Computed values

According to r²SCAN, an extra Sr atom in amorphous sp²-bonded BN (charge 0, mean over cells' lowest sites) (remark: this method missed its lab check; the glass is a bond-switching model; charge or spin leaves the guest in some cells) has a first-neighbour distance of the Sr atom of 2.60 Å.

According to r²SCAN, strontium interstitial in amorphous hydrogenated silicon, 10 at.% hydrogen (charge state q = 0, lowest-energy site per supercell, averaged over supercells) (remark: this method missed its lab check; a learned potential made the glass) has a first-neighbour distance of the Sr atom of 2.60 Å.